{"compound": "bilayer of H-WSTe (S-W-Te from the bottom) on MoSe2 sliding from AbA BaB to AbA CbC stacking", "system": "sites lettered from the bottom, anions in capitals, strained to a common lattice", "method": "DFT-LDA", "remark": "not checked against measurements; the LDA lacks long-range dispersion", "interlayer binding energy Eb (AbA BaB stacking) [meV/Å²]": 13.17}
{"compound": "surface of dried amorphous SiO2, with exposed Si atoms under strain and 1.4 free OH per square nanometre", "system": "Ta atom (in C8H24N4Ta; bonded to 4 N, and to O of the surface) of reacted Ta(NMe2)5 (split into C8H24N4Ta (on O) and C2H6N (on Si)), coverage 0.69 per nm²", "method": "r2SCAN ΔSCF on r2SCAN+rVV10 geometries", "remark": "not checked against measurements; one small patch, and a learned potential made the glass; the surface is metastable, as it has a lower form; other products may be lower; less sure for a transition metal in a compound", "core-level Ta 4f7/2 binding-energy shift (relative to Ta bonded to 5 N in gaseous Ta(NMe2)5) [eV]": 0.82, "initial-state part of the Ta 4f7/2 shift (relative to Ta bonded to 5 N in gaseous Ta(NMe2)5) [eV]": 1.31, "final-state (screening) part of the Ta 4f7/2 shift (relative to Ta bonded to 5 N in gaseous Ta(NMe2)5) [eV]": -0.49}
{"compound": "bare W(110)", "system": "reaction C4H12NSi* + H2 → C4H13NSi + H* at a full inhibitor layer of bis(dimethylamino)dimethylsilane (bound by SiMe2(NMe2)2 → SiC4H12N* + C2H6N*; 1.3 per nm²), 1.48 nm² cell, gas at 10 Pa", "method": "transition-state theory on optB88-vdW//r2SCAN+rVV10", "remark": "r2SCAN+rVV10 missed its lab check on layers' densities and losses; the adsorbed product is no minimum; the loss may only thin the layer; the products lie above the transition state; the saddle covers only an earlier part of the step; the saddle may be that of another motion", "log10 of the net rate per site in s⁻¹ at 150 °C, for this reaction in the absence of competing ones": -9.5, "log10 of the net rate per site in s⁻¹ at 250 °C, for this reaction in the absence of competing ones": -4.5, "log10 of the net rate per site in s⁻¹ at 350 °C, for this reaction in the absence of competing ones": -2.3, "log10 of the net rate per site in s⁻¹ at 450 °C, for this reaction in the absence of competing ones": -0.7}
{"compound": "non-crystalline Ga2O3", "system": "O atom (bonded to 4 Ga; to 3 Ga without the defect; 2.88 Å from the defect) at an O vacancy (charge +2; the missing O was bonded to 3 Ga; nearest metals Ga at 2.3 Å, Ga at 2.4 Å, Ga at 2.7 Å, Ga at 3.0 Å and Ga at 3.3 Å)", "method": "r²SCAN", "remark": "not checked against measurements; a learned potential made the glass; without the cell's charged background, about 0.2 eV higher per unit of positive charge; with the core hole its sign may differ", "O 1s binding energy shift in the initial-state approximation, relative to the O mean in the pristine film [eV]": 0.13, "O 1s binding energy shift without final-state effects, relative to the same atom in the absence of the defect [eV]": 0.77}
{"compound": "θ-Al2O3", "space_group": "C2/m", "system": "O-site vacancy complexed with an O-site vacancy, in its lowest form at each charge", "method": "HSE", "remark": "not checked against measurements", "change in charged-state formation energy at EF = VBM, q = +2, hydrostatic ΔV/V = -1.5% [meV]": 22, "change in charged-state formation energy at EF = VBM, q = +2, hydrostatic ΔV/V = +1.5% [meV]": -38, "ΔE_form (-2% biaxial strain, (001) plane, q = +2, EF at VBM) [meV]": -146, "ΔE_form (+2% biaxial strain, (001) plane, q = +2, EF at VBM) [meV]": 1, "ΔEf (q = +2, EF = E_VBM) at -1% strain under uniaxial stress along [100] [meV]": 3, "ΔEf (q = +2, EF = E_VBM) at +1% strain under uniaxial stress along [100] [meV]": -19}
{"compound": "non-crystalline InGaZnO4", "system": "Ga atom (neighbours O at 1.83, 1.85, 1.88 and 1.90 Å; nearest metal In at 3.02 Å; 4.47 Å from the defect) at an O vacancy (charge +1; the missing O was bonded to 2 In and 2 Ga; nearest metals In at 2.0 Å, Ga at 2.1 Å, Ga at 2.3 Å, In at 2.6 Å and Zn at 2.9 Å)", "method": "r²SCAN", "remark": "not checked against measurements; a learned potential made the glass; it may ionize in a larger cell; this method's Ga and In couplings were 30 to 70% too small in two measured radicals; the isotropic part lacks core polarization; this form is never the stable one in HSE06", "⁶⁹Ga Fermi-contact hyperfine constant [MHz]": 167, "smallest-magnitude principal value of the ⁶⁹Ga hyperfine tensor [MHz]": 161, "principal ⁶⁹Ga hyperfine coupling constant of intermediate magnitude [MHz]": 162, "principal ⁶⁹Ga hyperfine coupling constant of largest magnitude [MHz]": 179}
{"compound": "Pca2₁ HfO2 with 3.12% Ba on cation sites, compensated by vacancies on 1.56% of O sites", "system": "(111) film at -2% biaxial strain, one quasi-random Hf31BaO63 cell, uniform polarization reversal through the tetragonal structure", "method": "r²SCAN", "remark": "the same calculation in r2SCAN+rVV10 missed its lab check; the tetragonal structure is no minimum here, so the path may pass by others; real films switch at far lower fields", "forward intrinsic coercive field (maximum-slope estimate from the switching path) [MV/cm]": 28.6, "backward-switching intrinsic Ec, from the steepest gradient of the energy–polarization path [MV/cm]": 11.7}
{"compound": "W-site Ir in amorphous WSi2", "system": "mean over sites", "method": "RPBE on r2SCAN geometries", "remark": "not checked against measurements; a learned potential made the glass", "E_f of the substitutional defect relative to bulk Ir and bulk W [eV]": -0.65}
{"compound": "WO3", "space_group": "P21/c", "system": "interstitial Na, in the growth that favours it most, with chemical potentials relative to the elements of -2.71 eV for Na", "method": "r2SCAN with HSE06 band edges + a hydrogenic model with r2SCAN's band mass", "remark": "a lower state may be missing; not checked against measurements", "E_f(q = 0, EF = E_VBM) [eV]": 0.47}
{"compound": "Al-terminated D023 Al3Zr(110) with a flat, clean surface", "system": "primitive surface cell", "method": "PBEsol + Boltzmann transport", "remark": "the same calculation in r2SCAN missed its lab check on pure metals", "1 - p (0 for a specular surface)": 0.337, "one surface's contribution to (ρ − ρ0)d in a thick film, averaged over all current directions [μΩ cm nm]": 17.04, "surface-scattering contribution to the resistivity–thickness product per surface, thick-film limit, current along [1-10] [μΩ cm nm]": 12.65, "surface-scattering contribution to the resistivity–thickness product per surface, thick-film limit, current along [001] [μΩ cm nm]": 21.51, "surface diffuseness 1 − p of the unrelaxed structure (0 = fully specular)": 0.466, "dρ/d(1/t) per surface in the thick-film limit for specularity parameter p = 0 [μΩ cm nm]": 50.63}
{"compound": "amorphous In-Ga-Zn oxide (In:Ga:Zn = 3:1:1)", "system": "O atom (neighbours In at 2.12 Å (which has 6 O), In at 2.14 Å (6 O), In at 2.18 Å (5 O), In at 2.28 Å (4 O); 3.66 Å from the defect) at an O vacancy (charge 0; the missing O was bonded to 3 In; nearest metals In at 1.7 Å, In at 2.0 Å, In at 2.6 Å, Zn at 3.3 Å and In at 3.6 Å), 1 eV broadening, energy scale calibrated to ZnO's measured peak", "method": "r2SCAN with half a core hole", "remark": "not checked against measurements; a learned potential made the glass", "O K-edge σ_abs at peak 1 of 2 [Mb]": 1.00, "oxygen K-edge photoabsorption cross section at peak 2 of 2 [Mb]": 0.87}
{"compound": "dissociation of gaseous SiH2FBr⁺ into SiHFBr and H⁺", "method": "ωB97M-V//ωB97X-D3(BJ)", "remark": "not checked against measurements", "reaction energy for dissociation at 0 K [eV]": 6.64}